Relaxed structures from a DFT study of an ordered monolayer of the carboxylic acid C12H24O2 (R-COOH → RCOO* + ½ H2, R = undecyl) on bare W(110)

They can include metastable forms, forms that only their symmetry keeps from distorting, and reference structures, such as a clean host or a free molecule. Many lattices were held, and may come from another functional. Learned potentials proposed many of the starting structures, and made any amorphous part.

A slab (12 C, 23 H, 2 O and 12 W atoms), relaxed in rev-vdW-DF2 with the first 6 atoms held:
49
Lattice="0.9126 5.1624 0 -3.6504 2.5812 0 0 0 42" pbc="T T F"
W -1.825 1.291 1
W -2.738 3.872 1
W 0 3.872 1
W 0 0 3.235
W -0.913 2.581 3.235
W -1.825 5.162 3.235
W -1.825 1.29 5.505
W -2.749 3.863 5.483
W 0.012 3.883 5.47
W -1.809 5.15 7.618
W -0.966 2.615 7.655
W 0.878 5.129 7.823
O -0.673 1.369 9.405
O -2.103 6.317 9.385
C -1.904 1.964 9.661
H -0.804 4.362 10.862
C -2.032 2.586 11.03
H -2.984 3.138 11.054
H 0.067 2.943 11.449
C -0.896 3.478 11.52
H -2.152 1.73 11.727
C -1.161 3.909 12.966
H -2.118 4.466 13.011
H 0.103 5.673 13.007
H -1.319 3.004 13.587
C -0.056 4.752 13.601
H -2.749 6.779 13.557
H -0.042 1.746 15.136
C -0.357 5.125 15.053
H -1.323 5.665 15.102
H -0.506 4.198 15.642
C -0.181 0.809 15.712
H -2.862 2.856 15.65
C -0.478 1.15 17.172
H -1.448 1.682 17.237
H -2.916 5.521 17.27
H 0.298 5.373 17.744
H -2.068 4.05 17.75
C -3.04 4.575 17.834
C 0.337 2.316 19.304
H -0.642 2.827 19.396
H -2.13 6.705 19.368
H -1.25 5.251 19.838
H 0.239 1.372 19.877
C -2.225 5.763 19.941
C -2.489 6.078 21.412
H 0.211 4.043 21.538
H -1.687 6.698 21.844
H -2.556 5.154 22.009

A slab (24 C, 46 H, 4 O and 28 W atoms), relaxed in rev-vdW-DF2 with the first 14 atoms held:
102
Lattice="4.563 10.3248 0 -3.6504 2.5812 0 0 0 42" pbc="T T F"
W -1.825 1.291 1
W -2.738 3.872 1
W 0 3.872 1
W -0.913 6.453 1
W 1.825 6.453 1
W 0.913 9.034 1
W 3.65 9.034 1
W 0 0 3.235
W -0.913 2.581 3.235
W -1.825 5.162 3.235
W 0.913 5.162 3.235
W 0 7.744 3.235
W 2.738 7.744 3.235
W 1.825 10.325 3.235
W -2.739 3.863 5.449
W -1.828 1.299 5.462
W 0.002 3.873 5.515
W -0.915 6.448 5.527
W 1.82 6.442 5.498
W 3.642 9.034 5.494
W 0.92 9.051 5.478
W -0.932 2.549 7.616
W -3.621 2.603 7.594
W 0.014 7.762 7.625
W -1.878 5.128 7.724
W 2.726 7.775 7.711
W 1.834 10.374 7.747
W 0.926 5.169 7.849
O -0.63 5.343 9.442
O -1.163 7.641 9.417
C -1.602 6.33 9.657
O 2.416 7.93 9.807
O 1.916 10.118 9.813
H -0.489 2.701 10.358
C 1.964 8.971 10.396
C 1.356 3.64 10.999
H 0.674 1.566 11.071
C 0.263 2.588 11.17
H 0.921 4.631 11.202
H 0.208 8.951 11.45
C 1.28 8.858 11.725
H -1.498 6.053 11.754
H 1.43 6.711 11.818
H -2.323 1.856 12.041
H 1.51 9.756 12.32
C -0.421 2.777 12.524
C 1.488 7.569 12.512
H -0.815 3.813 12.576
C -1.555 1.805 12.838
H 3.398 11.092 12.824
H 2.502 7.546 12.952
H -0.566 7.43 13.152
H 0.343 2.709 13.327
C 0.439 7.416 13.613
H 0.702 5.273 13.775
H 0.439 11.548 13.831
C -2.182 2.107 14.201
H -2.543 3.156 14.208
H 0.465 8.299 14.284
C 0.601 6.146 14.447
H 1.595 10.458 14.615
C 1.235 11.506 14.601
H -1.49 5.734 14.825
H -1.394 2.058 14.979
H 1.547 6.198 15.018
C -0.564 5.912 15.408
H 2.352 8.371 15.622
H -0.157 3.823 15.795
H -0.755 6.836 15.988
H 3.924 10.312 15.96
C 0.64 11.847 15.968
C -0.338 4.75 16.372
C 3.154 8.333 16.385
H -0.128 9.868 16.387
H 1.441 11.812 16.732
H -2.432 4.373 16.766
H 0.59 4.931 16.949
C -1.499 4.532 17.341
H 0.635 7.752 17.415
H -1.152 2.428 17.703
H 2.184 9.704 17.75
C 2.564 8.662 17.755
H -1.661 5.457 17.929
H 1.816 6.677 18.171
C 1.437 7.717 18.176
C -1.289 3.356 18.294
H 3.369 8.637 18.515
H -3.392 3.087 18.735
H -0.342 3.497 18.85
C -2.435 3.162 19.287
H 2.358 11.355 19.537
C 0.855 8.046 19.55
H 0.469 9.079 19.581
H 0.024 7.369 19.81
H -2.524 4.066 19.921
C -2.267 1.931 20.177
H 1.621 7.955 20.339
H -1.296 1.991 20.701
H 3.841 9.428 20.707
C 1.174 12.084 21.2
H 1.316 11.176 21.807
H -3.433 2.62 21.888
